First-principles data

crystal, system, theory, remark, "defect-induced Zr 3d core-level binding energy shift (initial-state approximation, single atom at 3.3 Å from the defect centre, 3rd highest in value of 3 groups there) [eV]", "defect-induced Zr 3d XPS binding energy shift in the initial-state approximation for an atom located 3.3 Å from the center of the defect, ranked 2nd of the 3 types there in descending order of value [eV]", defect-induced initial-state Zr 3d binding-energy shift for one atom 3.3 Å from the defect center (highest value among 3 site types at that distance) [eV], "initial-state Hf 4f BE with the defect minus that without it, for one atom 3.4 Å from the defect center [eV]", "initial-state Zr 3d BE with the defect minus that without it, for one atom 3.5 Å from the defect center [eV]", mean initial-state O 1s core-level shift (CLS) in binding energy due to the defect for 2 atoms at 3.6 Å from its centre [eV]
"orthorhombic Hf0.5Zr0.5O2 thin film between (111)-oriented TiN electrodes, with 5.6 additional oxygen atoms per square nanometer", "Y on Hf's site (2.9 Å into the orthorhombic Hf0.5Zr0.5O2 from the electrode's outer plane that the polarization points towards; nearest its centre are Y at 0.0 Å, O at 2.2 Å and O at 2.2 Å) in a stack", PBEsol on r2SCAN geometries, atoms' shifts narrowly missed their lab check; one small model of the interface; the oxide has a head-to-head domain wall, -0.23, -0.16, -0.10, -0.06, -0.16, -0.09